HISS predicts that Pd on Ga's site in zinc-blende GaAs in F-43m (net spin 2 μB at charge +1 and 3 μB at charge 0) (remark: the spin is unsure; this method missed its lab check) has a (0/+1) thermodynamic transition level above the valence band edge of 0.07 eV and a (0/+1) thermodynamic transition level below the conduction band edge of 1.65 eV.
r2SCAN meta-GGA gives vanadium replacing silicon adjacent to a carbon-site vacancy in 4H-SiC (on the hexagonal C and hexagonal Si sites, magnetic moment 1 μB in the +2 charge state and 2 μB in the +1 state, metastable configuration at charge +2) (remark: one charge would lose its carrier to a band; this method missed its lab check) a (+1/+2) thermodynamic transition level above the valence band edge of -0.16 eV and a (+1/+2) thermodynamic transition level below the conduction band edge of 2.77 eV.
HSE06 on r2SCAN geometries predicts that an interstitial Ti atom in amorphous hydrogenated silicon carbonitride, a-SiCN:H, containing 21 at.% H (lowest-energy site per supercell, averaged over supercells) (remark: not checked against measurements; the glass is a bond-switching model; the guest binds to a flaw of the glass in some cells) has a (+1/+2) thermodynamic transition level above the valence band edge of 1.31 eV and a (0/+1) thermodynamic transition level above the valence band edge of 1.40 eV.
G₀W₀@r2SCAN + r2SCAN relaxation energies gives tungsten replacing hafnium in hafnon (HfSiO4) (remark: spin-orbit coupling matters here, and is left out; less sure for a partly filled d or f shell; the host's gap may be too narrow; not converged with the cell's size; not checked against measurements) a (+1/+2) thermodynamic transition level above the valence band edge of 2.93 eV.
r2SCAN meta-GGA predicts that zinc on a lattice site adjacent to a cobalt interstitial defect in Si (lowest-energy configuration for each charge state) (remark: the spin is unsure; one charge would lose its carrier to a band) has a (0/+1) thermodynamic transition level above the valence band edge of -0.04 eV, a pressure coefficient of ε(+1/0) − EV of -3 meV/GPa and a pressure coefficient of EC − ε(+1/0) of -14 meV/GPa.
HSE06 hybrid DFT predicts that a platinum interstitial defect in cubic Sc2O3 in Ia-3, cubic (remark: a lower state may be missing; spin-orbit coupling matters here, and is left out; less sure for a partly filled d or f shell; the host's gap may be too narrow; this method missed its lab check) has a (+2/+4) thermodynamic transition level above the valence band edge of 1.83 eV, a (+2/+4) thermodynamic transition level below the conduction band edge of 3.88 eV, a (0/+2) thermodynamic transition level above the valence band edge of 2.72 eV and a (0/+2) thermodynamic transition level below the conduction band edge of 2.99 eV.
HSE06 hybrid DFT gives beryllium replacing indium adjacent to nitrogen replacing phosphorus in InP (lowest-energy configuration for each charge state) (remark: the pair may not be bound) a (−1/+2) thermodynamic transition level above the valence band edge of 0.15 eV, a pressure coefficient of ε(+2/-1) − EV of -140 meV/GPa and a pressure coefficient of EC − ε(+2/-1) of 229 meV/GPa.
DD-RSH-CAM predicts that chromium replacing yttrium in YAG (Y3Al5O12) (remark: less sure for a partly filled d or f shell; a charge may not be stable; the carriers may be the host's own; the host's gap may be too wide; this method missed its lab check) has a (−2/−1) thermodynamic transition level above the valence band edge of 7.94 eV, a (−2/−1) thermodynamic transition level below the conduction band edge of 0.14 eV, a (−3/−2) thermodynamic transition level above the valence band edge of 8.04 eV and a (−3/−2) thermodynamic transition level below the conduction band edge of 0.04 eV.
HSE06 hybrid DFT predicts that a gold interstitial defect in zircon-type ZrSiO4 (remark: a lower state may be missing; the guest may have taken a host atom's site; spin-orbit coupling matters here, and is left out; the carriers may be the host's own; less sure for a partly filled d or f shell; the host's gap may be too narrow; this method missed its lab check) has a (−1/+1) thermodynamic transition level above the valence band edge of 4.40 eV and a (−1/+1) thermodynamic transition level below the conduction band edge of 2.05 eV.
G₀W₀@r2SCAN + r2SCAN relaxation energies gives a tungsten interstitial defect in zinc-blende ZnS in F-43m, cubic (remark: a lower state may be missing; spin-orbit coupling matters here, and is left out; less sure for a partly filled d or f shell; the host's gap may be too narrow; not converged with the cell's size; not checked against measurements) a (0/+1) thermodynamic transition level above the valence band edge of 2.98 eV.
DD-RSH-CAM gives a boron interstitial defect in monoclinic ZrO2 (remark: a lower state may be missing; this method missed its lab check) a (−3/+1) thermodynamic transition level above the valence band edge of 5.48 eV and a (−3/+1) thermodynamic transition level below the conduction band edge of 0.85 eV.
HSE06 hybrid DFT gives Pt adatom on free-standing monolayer GaS (remark: a charge is only barely stable; such values missed their lab check) a (0/+1) thermodynamic transition level above the valence band edge of 0.08 eV, a (0/+1) thermodynamic transition level below the conduction band edge of 3.16 eV and a vacuum-referenced (+1/0) charge transition level of -6.70 eV.